{"formula": "HfVFe4", "sg": "No. 194", "xc": "GGA-PBE", "formation energy per atom [eV/atom]": -0.18}
{"formula": "ZnPb3O4", "sg": "No. 107", "xc": "MACE-MPA-0+D3(BJ) (machine-learned potential)", "formation energy per atom [eV/atom]": -1.23}
{"formula": "CdMnTe2", "sg": "No. 122", "xc": "GGA-PBEsol", "remark": "not the ground state", "formation energy per atom [eV/atom]": -0.14}
{"formula": "TiNiGeV", "sg": "Pmn21", "xc": "LDA", "remark": "doubtful: it includes the strain energy of another functional's geometry", "formation energy per atom [eV/atom]": -0.37}